Calculations on the reaction Ru(cymene)(tmm)* → Ru(CH2C(CH)CH2)(cymene)* + H* on Ru(0001) precovered with 7.5 O per nm² (1.59 nm² cell, cymene: p-cymene, tmm: trimethylenemethane) with r2SCAN+rVV10//rev-vdW-DF2 (remark: the same calculation in rev-vdW-DF2 missed its lab check on clean surfaces' barriers) yield an activation barrier relative to the adsorbed reactant of 0.48 eV.
With RPBE//rev-vdW-DF2, we obtain for the reaction MoH2Cp2* → MoH2(Cp)* + (Cp)* on Mo(110) (remark: an adsorbate's ring lies on the surface, and has nearly left its metal; it probably has a faster way to split) an activation barrier relative to the adsorbed reactant of 0.18 eV.
Calculations on the reaction Ir(acac)3* → Ir(acac)2* + acac* on Ir(111) precovered with 3.7 CH3 per nm² (1.61 nm² cell, acac: acetylacetonate) with RPBE//rev-vdW-DF2 (remark: DFT didn't follow the whole path; the reactant is unbound in this method, so this means little) yield an activation barrier relative to the adsorbed reactant of 1.76 eV.
Calculations on the reaction Al(iPr-amd)(C2H5)* → Al(C2H5)* + iPr-amd* on Al-terminated NiAl(100) (iPr-amd: N,N'-diisopropylacetamidinate) with optB88-vdW//rev-vdW-DF2 (remark: the same calculation in rev-vdW-DF2 missed its lab check; DFT didn't follow the whole path) yield an activation barrier relative to the adsorbed reactant of 0.96 eV.
With optB88-vdW//rev-vdW-DF2, we obtain for the reaction NiCp(NO)* → Ni(Cp)* + NO* on Ni/Si-terminated NiSi(111) precovered with 7.8 Ni per nm² (1.16 nm² cell) (remark: the same calculation in rev-vdW-DF2 missed its lab check on clean surfaces' barriers) an activation barrier relative to the adsorbed reactant of 0.42 eV and an energy of the activated complex relative to the reactant in the gas phase of -2.80 eV.
Calculations on the reaction AlH2(EtCp)* → AlH(EtCp)* + H* on Al-terminated Ni2Al3(10-11) with rev-vdW-DF2 (remark: this method missed its lab check; an adsorbate's ring lies on the surface, and has nearly left its metal) yield an activation barrier relative to the adsorbed reactant of 0.38 eV.
With RPBE//rev-vdW-DF2, we obtain for Pt(CH3)(CO)2* → Pt(CO)2* + CH3* on Pt(111) (remark: a ligand is bound by another atom than usual; the barrier may be too low, as DFT didn't follow the whole path; an earlier saddle may be higher) an activation barrier relative to the adsorbed reactant of 0.42 eV.
Calculations on SiH2I2* → SiHI2* + H* on Co/Si-terminated CoSi(100) with 1.9 (Cp) per nm² already adsorbed (1.56 nm² cell) with optB88-vdW//rev-vdW-DF2 (remark: the same calculation in rev-vdW-DF2 missed its lab check on clean surfaces' barriers; it may split as it lands) yield an activation barrier relative to the adsorbed reactant of 0.41 eV.
Calculations on H loss from Ni(CH2CHCH2)2* to give Ni(CH2CHCH2)(CH2CHCH)* and H* on the Si-terminated (111) facet of NiSi2 already carrying 7.8 Cl adatoms per nm² (1.15 nm² cell) with RPBE//rev-vdW-DF2 (remark: it may split as it lands; the surface itself rearranges; the layer rearranges into a higher form than its reference, and a lower one may exist) yield an activation barrier relative to the adsorbed reactant of 3.30 eV.
Calculations on Co(CO)3(NO)* → Co(CO)3* + NO* on Si-terminated CoSi2(111) with 2.7 N(CH3)2 nm⁻² preadsorbed (1.12 nm² cell) with optB88-vdW//rev-vdW-DF2 (remark: the same calculation in rev-vdW-DF2 missed its lab check on clean surfaces' barriers; DFT didn't follow the whole path) yield an activation barrier relative to the adsorbed reactant of 0.21 eV.
Calculations on the reaction CH3CO* → CH3* + CO* on Rh(100) with rev-vdW-DF2 (remark: this method missed its lab check) yield an activation barrier relative to the adsorbed reactant of 1.07 eV.
With r2SCAN+rVV10//rev-vdW-DF2, we obtain for the reaction HCN* → CN* + H* on Al-terminated D023-ZrAl3(110) (remark: the same calculation in rev-vdW-DF2 missed its lab check) an activation barrier relative to the adsorbed reactant of 1.15 eV and an energy of the activated complex relative to the reactant in the gas phase of -0.74 eV.
Calculations on the reaction Al(CH3)2Cl* → Al(CH3)2* + Cl* on Al-terminated θ-CuAl2(001) precovered with 2.2 Me-amd per nm² (1.83 nm² cell, Me-amd: N,N'-dimethylacetamidinate) with r2SCAN+rVV10//rev-vdW-DF2 (remark: the same calculation in rev-vdW-DF2 missed its lab check on clean surfaces' barriers; the layer rearranges into a lower form than its reference; the layer has a lower arrangement that the search missed; counts from the reactant's rearranged layer; the top may be too high, as its layer is in a higher form than the reactant's) yield an activation barrier relative to the adsorbed reactant of 0.40 eV.
With optB88-vdW//rev-vdW-DF2, we obtain for CH3Cl(a) → CH3(a) + Cl(a) on RuAl(110)-Al/Ru (remark: the same calculation in rev-vdW-DF2 missed its lab check) an activation barrier relative to the adsorbed reactant of 0.76 eV and an energy of the activated complex relative to the reactant in the gas phase of 0.06 eV.
Calculations on the reaction SiCl4* → SiCl3* + Cl* on Si-terminated tetragonal MoSi2(112) precovered with 1.8 C6H6 per nm² (1.65 nm² cell) with RPBE//rev-vdW-DF2 (remark: the reactant is unbound in this method, so this means little) yield an activation barrier relative to the adsorbed reactant of 1.09 eV.